Simulation summary

Hf2S3Se (space group Pm, monoclinic), -2.25% biaxial strain in the (100) plane; rVV10; lowest optical phonon at the zone centre (negative if imaginary) 56.01 cm⁻¹
BiSc3Se6 (space group Pm); rVV10; lowest optical phonon at the zone centre (negative if imaginary) 49.48 cm⁻¹